Computed values

zinc-blende MgSe [F-43m], +1.2% biaxial strain in the (111) plane by DD-RSH-CAM => computed direct band gap 4.121 eV; vs experiment: unstrained MgSe (zincblende, F-43m): band gap 4.0 eV
MgHgSn2As3P [P1], +2.25% biaxial strain in the (001) plane by HSE06 => computed direct band gap 0.484 eV, E$_{strained}$ − E$_{unstrained}$ 6.187 meV/atom, mean in-plane stress σ$_∥$ (positive = tensile) 1.596 GPa